Simulation summary

Compound	Space group	System	Theory	Remark	Result
ordered NiGe0.25Si0.75	Pm	-	r2SCAN	doubtful	DOS(E_F) 0.241 states/eV per atom
ordered Ta0.5Nb0.5N	P-6m2	at a pressure of 3 GPa	LDA	-	DOS(E_F) 0.186 states/eV per atom; average Fermi velocity 4.717 10⁵ m/s
PdSi	I4/mcm	-	PBE	-	DOS(E_F) 0.244 states/eV per atom
rock-salt TiC	Fm-3m	+1% (111) biaxial strain	PBEsol	-	DOS(E_F) 0.152 states/eV per atom; strain energy 3.200 meV/atom; mean in-plane normal stress in the tension-positive convention 5.259 GPa